Simulation summary

At the ωB97X-D3(BJ) level, the metathesis reaction SiCl₄ + Zn(C₂H₅)₂ → SiCl₃CH₂CH₃ + Zn(C₂H₅)Cl in the gas phase shows a newly formed Si–C bond distance in product 1 of 1.84 Å, a first-product Mayer bond order for the newly created Si–C bond of 1.13, a Hirshfeld charge of Si in the first product of 0.36 e, a d(Zn–Cl) of the new bond in the second product of 2.11 Å, a second-product Mayer bond order for the newly created Zn–Cl bond of 1.02 and a Hirshfeld (stockholder) charge on the second product's Zn atom of 0.50 e.

According to rev-vdW-DF2//r2SCAN+rVV10, the reaction Ga(CH3)2* → GaCH3* + CH3* (decomposition of an adsorbed fragment; the group's CH3 moves to a surface Si atom that is three or more bonds from its site, and its Ga atom bonds to a surface Si atom that is two bonds from its site) at the two atoms of one dimer (Si-Ga(CH3)2 and Si-CH3) on clean Si(001)-(2×1) apart from the reaction site (periodic surface cell, 2.36 nm²) (remark: not checked against measurements; a state with two lone dangling bonds may have a lower, spin-polarized form) has a reaction energy ΔE of -0.94 eV.

At the HSE06-D3//r2SCAN+rVV10 level, ZnCl₂ on the hydroxylated (111) surface of cubic bixbyite In₂O₃, 3.4 bridging OH nm⁻² (molecular adsorption, coverage 0.56 nm⁻²) (remark: not checked against measurements; a bond of the surface opens) shows an electronic adsorption energy ΔE_ads, exothermic negative of -2.60 eV.

At the transition-state theory on optB88-vdW//r2SCAN+rVV10 level, the reaction MoO2Cl2 → MoOCl2* + O* at a full inhibitor layer of butylphosphonic acid (bound by BuPO3H2 → PC4H10O3* + ½ H2; 5.4 per nm²) on bare (110) face of tungsten (1.48 nm² periodic slab, gas held at 10 Pa) (remark: not checked against measurements; a higher saddle may lie on the way; from a constrained structure, not a true saddle; other bonds change too; the adsorbed precursor is ionized, so this holds only at about one per cell; the inhibitors move aside, over an unknown barrier; the product can fall back, so it assumes a further step that takes 1 s; the top may be a constrained point on the way into the layer; with estimated vibrations) shows a log10 of the net rate per site in s⁻¹ at 250 °C, ignoring competing reactions of -11.4, a log10 of the net rate per site in s⁻¹ at 400 °C, ignoring competing reactions of -10.2 and a log10 of the net rate per site in s⁻¹ at 550 °C, ignoring competing reactions of -10.9.

According to harmonic transition-state theory on RPBE//rev-vdW-DF2, the elementary step CH₃OH* → CH₃O* + H* at the Al/Ni-terminated (110) surface of NiAl has a base-10 logarithm of the forward reaction rate constant in s⁻¹ at 200 °C of 7.3, a base-10 logarithm of the forward reaction rate constant in s⁻¹ at 300 °C of 8.2, a base-10 logarithm of the forward reaction rate constant in s⁻¹ at 400 °C of 8.8, a 300 °C reverse rate constant per site at unit coverages, log10(k/s⁻¹) of 5.4 and a common logarithm of the reaction probability per molecule striking the surface from the gas at 300 °C of -6.3.

At the rev-vdW-DF2 level, an adlayer of CH3C on Si-terminated C49-TiSi2(021) (axes a < c < b) (1.36 nm² cell) shows a work function at a coverage of 0.7 per nm² of 4.71 eV, a mean net charge per adsorbate from Bader analysis, coverage 0.7 per nm² of -1.73 e, a work function at a coverage of 3.7 per nm² of 3.94 eV, a mean net charge per adsorbate from Bader analysis, coverage 3.7 per nm² of -1.73 e, a work function at a coverage of 5.2 per nm² of 3.89 eV and a mean net charge per adsorbate from Bader analysis, coverage 5.2 per nm² of -1.65 e.

At the r2SCAN+rVV10 level, Zn_6 on clean Ti-terminated TiN(111) (not reacted with the substrate) (remark: this method missed its lab check; a larger cell may hold a lower, longer shape; the slab's magnetism may be an artefact) shows an energy of the heaped or upright form less the flat-lying form of 0.91 eV.

At the r2SCAN+rVV10 level, the reaction [CH3S]* + Hf(NMe2)4 → NMe2* + [CH3S]Hf(NMe2)3 (Hf(NMe2)4 = tetrakis(dimethylamido)hafnium) at a full inhibitor layer of methanethiol (bound by MeSH + OH* → CH3S* + H2O; 3.3 per nm²) on amorphous HfO₂ with 6.7 OH/nm² (simulation cell cross-section 1.19 nm²) (remark: not checked against measurements; one patch of a glass that a learned potential made; the separated products may be too high) shows a ΔEr for non-interacting reactants going to non-interacting products of -0.11 eV.

According to ωB97M-V//r2SCAN+rVV10, the reaction [C4H9O3P]H* + MoO2Cl2 → [C4H9O3P]MoO2Cl* + HCl at a full inhibitor layer of butylphosphonic acid (bound by BuPO3H2 + OH* → PC4H10O3* + H2O; 0.7 per nm²) on methylated a-SiO₂ representing SiOCH, with surface densities of 2.8 nm⁻² for Si-CH₃ and 1.4 nm⁻² for OH (simulation cell cross-section 1.45 nm²) (remark: not checked against measurements; from a constrained structure, not a true saddle; one patch of a glass that a learned potential made; the constraint may raise the top; the slab may have a lower form) has a TS energy relative to separated reactants of -0.28 eV and a ΔE‡ (from the adsorbed state) of 0.65 eV.

According to transition-state theory on ωB97M(2)//PBE0-D3(BJ) with Lindemann falloff, the gas-phase reaction Hacac → CH3CCC(CH3)O + H2O (Hacac: acetylacetone (enol)) (remark: the same calculation in ωB97M-V missed its lab check on main-group rates) has a log10 of the rate constant in s⁻¹ at 300 °C in 100 Pa of N₂ of -20.0.

According to LAK on r2SCAN geometries, a Zn atom (bonded to 4 O; 3.94 Å from the defect) at an O vacancy holding one H (charge -1; as H on metal; the missing O was bonded to 3 In and 1 Zn; nearest metals Zn at 1.8 Å, In at 1.8 Å, In at 2.2 Å, Zn at 2.9 Å and In at 3.2 Å) in amorphous ternary oxide containing indium and zinc in a mole ratio of 2 to 1 (remark: such values missed their lab check; a learned potential made the glass; it may ionize in a larger cell; metals trap two of the electrons, and in HSE06 such forms are almost never as stable as charge +1) has a ⁶⁷Zn NQCC (C_Q) of -15.6 MHz.

At the CCSD(T) with measured sublimation enthalpies level, the reaction MoHCp(CO)3(g) + 1/12 (CH3)3CNH2(g) → Mo(s) + 5/3 CH2CHCCH(g) + 1/12 CH3CN(g) + 3/2 CO2(g) shows a ΔrH(298 K) of 2.58 eV.

At the ωB97M-V/SMD//B3LYP-D4 level, rupture of the Si–O bond of Si(OSiH₃)(OH)₂-OSiH₃ (a molecular model of SiO₂) on water attack assisted by 1,2-diaminoethane in aqueous medium (extra explicit waters: 3, etchant: 1 M, mechanism: associative) (remark: this method missed its lab check) shows a gas-phase electronic contribution to the activation free energy at 25 °C of 45.5 kJ/mol, a ΔΔG‡_solv (continuum model, 25 °C) of -7.0 kJ/mol, a zero-point energy contribution to the Gibbs free energy of activation at 25 °C of 4.4 kJ/mol, a thermal enthalpy contribution to the Gibbs free energy of activation at 25 °C of -5.9 kJ/mol and an entropic contribution (−TΔS‡) to the Gibbs free energy of activation at 25 °C of 16.0 kJ/mol.

According to DFT-r2SCAN, the jump of one host Nb atom into a neighboring Nb vacancy in NbSi₂ in P6₂22 (jump vector (0.5, 0, -0.33) in fractional coordinates, jump length 3.25 Å) (remark: not checked against measurements) has a saddle-point energy relative to the initial state of 4.75 eV.

According to HSE06-D3//r2SCAN+rVV10, CF₄ adsorbed on the clean Cu₂O(111) surface (molecular adsorption, coverage 0.81 nm⁻²) (remark: not checked against measurements; the surface is metastable, as it has a lower form) has an electronic adsorption energy ΔE_ads, exothermic negative of -0.19 eV.

According to r2SCAN+rVV10, the band of the bend of OH bonded to three La (mixed with the bend of OH bonded to two La; the 5th highest in wavenumber of 6 such; 6 modes per cell) on hydroxyl-terminated hexagonal La₂O₃(0001) with a surface OH density of 10.0 nm⁻² (supercell cross-section 1.2 nm²) (remark: not checked against measurements; one of several forms of this termination) has an IR intensity per cell with the field normal to the surface of 20 km/mol.

At the B2GP-PLYP-D3(BJ)//ωB97X-D3(BJ) level, gaseous RuFCl2⁺ (triplet, cation of: dichlorofluororuthenium) (remark: the singlet is spin-contaminated, so the true gap is probably about twice this; a ground state's spin is unsure) shows a singlet–triplet splitting ΔEST (singlet minus triplet, no ZPE) of 0.36 eV.

According to r2SCAN+rVV10, the reaction Al-O + NH3 → Al-NH2 + H-O of one molecule with one Al-O bond in a-Al₂O₃ (at the transition state for one representative 1.77 Å Al–O bond, attacked Al coordinated by 4 O, leaving O by 3 Al at 115° and 118° to that bond) (remark: a learned potential made the glass; other bonds change too; the attacked bond doesn't fully break; a higher saddle may lie on the way) has a leaving-group distance d(Al–O_lg) at the attacked Al of 1.87 Å, an interatomic distance from the attacked Al center to the N of the reacting molecule of 2.61 Å, a N(molecule)–H(transferred) distance of 1.80 Å and a distance d(O–H) between the leaving and transferred atoms of 0.99 Å.

According to PBEsol ΔSCF on HSE06 geometries, a Hf atom (bonded to 6 O at 1.95 to 2.23 Å and 1 H at 2.43 Å; bonded to the added H; 1.1 Å into the monoclinic HfO2 from the interface) at interstitial H (charge -1; 0.8 Å into the amorphous SiO2 from the interface) in a stack of HfO₂ (monoclinic, (001) orientation) on SiO₂ (amorphous) (remark: atoms' shifts narrowly missed their lab check; one small model of the interface; the frozen core made Hf's shifts 21% too large in test molecules) has a Hf 4f XPS peak shift on the binding-energy scale, measured from the mean position inside the defect-free monoclinic-phase HfO₂ of -0.65 eV, a Hf 4f ΔBE, initial-state part (ref. mean line inside defect-free m-HfO₂) of -0.77 eV and a core-hole screening contribution to the Hf 4f binding energy shift, referenced to the average over interior sites of defect-free m-HfO₂ of 0.12 eV.

At the ωB97M-V//ωB97X-D3(BJ) level, gaseous MeNH2 (name: methylamine) shows a vertical ionization potential of 9.67 eV and an adiabatic ionization potential of 8.92 eV.

At the PW6B95-D3(BJ)//ωB97X-D3(BJ) level, the Al(CH₃)₂(NH₂)···Si(CH₃)(NH₂)₃ product complex formed from Al(CH₃)₃ and Si(NH₂)₄ in the gas phase (singlet; second reactant: a molecular model of an amino group; surface modeled: silicon nitride) (remark: not checked against measurements) shows a ΔH(298 K) relative to separated reactants of -123.5 kJ/mol.

According to DFT-r2SCAN, a regular O atom near the interface of amorphous HfO2 on amorphous InGa3Zn2O8 (0.7 Å into the amorphous InGa3Zn2O8 from interface 2, total charge +1, reaction: O-H → H on another O, sought towards the channel's middle) (remark: one path at one site in one model; an end point may not be fully relaxed; the path dips below its end; the products have a lower arrangement; only H's modes are counted, with one too many at the saddle; not checked against measurements) has a zero-point energy contribution to the forward reaction barrier for hydrogen (¹H) of -0.028 eV, a ZPE correction to Ea,fwd with D in place of H of -0.020 eV, a ZPE(transition state) − ZPE(final state) for hydrogen of -0.011 eV, a zero-point vibrational energy correction to the reverse activation barrier, deuterium isotope of -0.007 eV, a ZPE correction to the reaction energy (H) of -0.018 eV and a ZPE correction to the reaction energy (D) of -0.013 eV.

According to RPBE+D4, Cu self-diffusion along the coincidence interface of Cu(111) with two sheets of graphene (12:13 surface unit cell match, twist angle 16.1°, graphene strain -1.5% and -1.5%) (remark: the same calculation in r2SCAN missed its lab check; an idealized interface; its dispersion energy is unsure) has an activation energy for diffusion along [1̄01] (including any defect formation energy) of 1.41 eV, an activation energy for diffusion along [12̄1] (including any defect formation energy) of 1.41 eV and an activation energy in the easiest direction minus the bulk value of -1.11 eV.

At the B3LYP-D4/C-PCM with 12 explicit outer waters level, aqueous-phase [TiF₃(H₂O)₃] (oct., spin mult. 2) shows a mean bond length ⟨Ti–F⟩ of 1.925 Å, a mean Ti–O(aqua) distance of 2.179 Å, a number of hydrogen bonds accepted from the solute by outer-shell water molecules of 6 and a H-bond count with outer waters (solute as acceptor) of 6.

According to B2GP-PLYP-D3(BJ)//ωB97X-D3(BJ), Cl atom loss from gaseous MoCl₄ to form MoCl₃ (remark: not checked against measurements) has a bond dissociation energy at 0 K of 3.49 eV.

At the DFT-PBEsol level, Y₃InC in Pm3̄m (r2SCAN-relaxed structure) (remark: its Fermi surface is small, so slight doping could change this greatly) shows a specific Sharvin conductance, (001) plane of 0.0271 ×10¹⁵ S/m², a specific Sharvin conductance, (110) plane of 0.0251 ×10¹⁵ S/m² and a specific Sharvin conductance, (111) plane of 0.0251 ×10¹⁵ S/m².

According to r2SCAN-D4/SMD//B3LYP-D4, the HF + SiH(OH)₂(SiH₃) reaction yielding SiHF(OH)₂ + SiH₄ in water (undissociated solutes at 1 mol L⁻¹ in pure water, no explicit solvent molecules) (remark: checked against only a few measurements; the continuum hydrates HF too weakly) has a ΔG_rxn at 25 °C of -164.7 kJ/mol.

According to HSE06 (partly with r2SCAN force constants) + T-matrix and Boltzmann transport, the point defect Ni_C in 4H-SiC (4H, C(k) site, neutral charge state, defect concentration 1×10²⁰ cm⁻³, directionally averaged) (remark: the same calculation in r2SCAN missed its lab check; from a small supercell, whose images affect the defect strongly) has a lattice thermal conductivity (T = 300 K, boundary mean free path Λb = 20 nm) of 22.1 W/(m·K), a lattice thermal conductivity (T = 300 K, boundary mean free path Λb = 100 nm) of 40.5 W/(m·K) and a lattice thermal conductivity (T = 300 K, boundary mean free path Λb = 1000 nm) of 59.5 W/(m·K).

At the PBE0-D3(BJ)//ωB97X-D3(BJ) level, formation of a rearranged V(SiH₃)Cl₂⁺ ion via e⁻ + V(SiH₃)Cl₃ → V(SiH₃)Cl₂⁺ + Cl + 2e⁻ in the gas phase (remark: not checked against measurements) shows an Eth (thermochemical, 0 K) of 10.73 eV.

At the RPBE//rev-vdW-DF2 level, the reaction RuCl* → Ru* + Cl* on Ru/Si-terminated CsCl-type RuSi(110) shows a barrier height from the adsorbed reactant to the transition state of 0.96 eV.

At the r2SCAN on PBEsol geometries level, the 1/2⟨110⟩ edge dislocation in Au in Fm-3m (Burgers vector 1/2⟨110⟩, line along ⟨112⟩, glide plane (111), dipole array with cores 26 Å apart) (remark: not checked against measurements) shows an E/L (core + elastic) of 0.303 eV/Å.

According to DFT-PBEsol, the point defect Bᵢ in zinc-blende AlAs (q = +1) (remark: from a small supercell, whose images affect the defect strongly; rough, as it relaxed to another structure than r2SCAN's; that move may be an artifact of one k-point) has a dNN(B–As) of 1.91 Å, a dNN(B–Al) of 2.15 Å and an interatomic distance r between B and its 2nd–4th closest Al atoms of 2.51 Å.